Simulation summary

formula & symmetry & functional & remark & highest zone-center phonon [cm-1] \\
\hline
Ge$_3$C & P$\bar{3}$m1, no. 164 & GGA-PBEsol & without LO-TO splitting & 619 \\